| compound | space group | case | functional | q_Bader(O) for one atom 0.7 Å from the defect center [e] | q_Bader(O) for one atom 2.4 Å from the defect center [e] | net Bader charge of one oxygen atom located 2.5 Å from the center of the defect, for the lower-valued of 2 kinds of site there [e] | O QTAIM charge (single atom, 2.5 Å from the defect centre, higher-valued of 2 site types there) [e] | q_Bader(Hf) for one atom 2.7 Å from the defect center [e] | q_Bader(O) for one atom 2.9 Å from the defect center [e] |
|---|---|---|---|---|---|---|---|---|---|
| monoclinic HfO2 | P21/c | Ca on Hf's site next to Zr on Hf's site, charge -2 | r²SCAN | -1.28 | -1.29 | -1.36 | -1.29 | 2.63 | -1.36 |